Calculated properties

According to DFT-r2SCAN, the (101) surface of Co5InAl4 [P4/mmm] (11.1 Å film) has an electron work function of 3.88 eV.
At the optB88-vdW level, an ultrathin sheet of LaTe2S [Cmcm, No. 63] (2-layer stack) (remark: doubtful) shows an electron work function of 5.23 eV.
According to HSEsol, a (110)-oriented surface of Ni2CoFe2Mn [P4mm, No. 99] (3.5 Å thick film) has an electron work function of 4.20 eV.
According to DFT (LDA), a (110)-oriented surface of SnAgPd2 [Fm-3m, No. 225] (6.8 Å thick film) has an electron work function of 4.99 eV.
At the DFT (LDA) level, a (001) film of Ti2As (about 14 Å thick) shows an electron work function of 3.47 eV.
At the HSE12 level, a (001)-oriented surface of HgAuS [C2/m, No. 12] (12.9 Å thick film) (remark: doubtful) shows an electron work function of 4.70 eV.
According to DFT-r2SCAN, the (10-10) surface of GdCd3 [P63/mmc] (11.4 Å film) has an electron work function of 3.37 eV.
At the DFT-r2SCAN level, a (11-20)-oriented surface of Ni2ZrLaGe2 [P-3m1, No. 164] (4.2 Å thick film) shows an electron work function of 3.59 eV.
At the DFT-PBEsol level, a slab cut parallel to the (11-20) plane of CrLaAs2 (around 8 Å in thickness, indices relative to the ordered structure's axes, outermost La exchanged for Y) shows an electron work function of 3.85 eV.
According to HSEsol, a slab cut parallel to the (010) plane of SnAg4Au (around 9 Å in thickness, indices relative to the ordered structure's axes, outermost Sn exchanged for Ga) has an electron work function of 4.10 eV.
According to DFT-HSE06, a slab cut parallel to the (010) plane of Bi7La3 (ca. 13 Å thick, outermost bismuth exchanged for antimony) has an electron work function of 3.39 eV.
At the vdW-DF3-opt2 level, a (101)-oriented surface of Pd4RhY5 [P4/mmm, No. 123] (6.8 Å thick film) shows an electron work function of 3.82 eV.
At the DFT-PBEsol level, a (110)-oriented surface of AlAg2Y [Fm-3m, No. 225] (4.8 Å thick film) shows an electron work function of 3.50 eV.
According to r2SCAN+SOC, the (100) surface of Ti2IrGe2 [P4/mnc] (12.8 Å film) has an electron work function of 3.97 eV.
At the DFT (LDA) level, a (11-20)-oriented surface of Al5Ga [P-6m2, No. 187] (8.5 Å thick film) shows an electron work function of 4.19 eV.
At the DFT-r2SCAN level, a (110)-oriented surface of Ni5Pt [P4/mmm, No. 123] (7.3 Å thick film) shows an electron work function of 5.02 eV.
According to DFT-HSE06, the (110) surface of Nb2MoZn [P4/mmm] (9.2 Å film) has an electron work function of 4.74 eV.
At the DFT-r2SCAN level, a neutral Se-site vacancy (site 2 of 3) in a sheet of HfSeTe (calculated in a cell of 27 atoms) (remark: doubtful) shows an electron work function of 4.52 eV.
At the rMS-RPBEl level, the (10-10) surface of Hf6PtTe2 [P-62m] (13.2 Å film) shows an electron work function of 3.68 eV.
At the DFT-PBEsol level, a (100)-oriented surface of TaZrSi [P4/nmm, No. 129] (9.5 Å thick film) shows an electron work function of 4.06 eV.
At the DFT-HSE06 level, a (010)-oriented surface of Cu7Pt3 [C2/m, No. 12] (3.7 Å thick film) shows an electron work function of 4.85 eV.
At the HSE03 level, a (111)-oriented surface of AlW [Fd-3m, No. 227] (10.8 Å thick film) shows an electron work function of 4.67 eV.
At the DFT-PBEsol level, a (11-20)-oriented surface of In2AuNiPd [P3m1, No. 156] (6.5 Å thick film) shows an electron work function of 4.51 eV.
According to DFT-r2SCAN, a slab cut parallel to the (001) plane of CoTi (thickness ≈ 8 Å) has an electron work function of 4.40 eV.
According to DFT-HSE06, a (110)-oriented surface of ordered Ba0.5Sr0.25Ca0.25 [P4mm, No. 99] (13.5 Å thick film) has an electron work function of 2.54 eV.
According to DFT-PBEsol, a (110)-oriented surface of VB [I41/amd, No. 141] (5.3 Å thick film) has an electron work function of 4.67 eV.
According to r2SCAN+rVV10, the (110) surface of Sc2NiGa [P4/mmm] (6.8 Å film) has an electron work function of 3.92 eV.
At the DFT-HSE06 level, a neutral vanadium-site vacancy (site 3 of 3) in a sheet of V3WSe8 (calculated in a cell of 36 atoms) shows an electron work function of 5.24 eV.
At the DFT-PBEsol level, a slab cut parallel to the (10-11) plane of Ru5Cr8 (ca. 8 Å thick, outermost chromium exchanged for iron) shows an electron work function of 4.62 eV.
At the DFT-r2SCAN level, a (110)-oriented surface of CoRh2Ru [P4/mmm, No. 123] (7.5 Å thick film) (remark: doubtful) shows an electron work function of 4.83 eV.
At the DFT-HSE06 level, a (110)-oriented surface of CuNiLaCa [Amm2, No. 38] (5.7 Å thick film) shows an electron work function of 2.48 eV.
At the DFT-HSE06 level, a slab cut parallel to the (010) plane of Mo4Nb (~9 Å thick ({110} of the parent cubic lattice), outermost Mo replaced by W) shows an electron work function of 4.86 eV.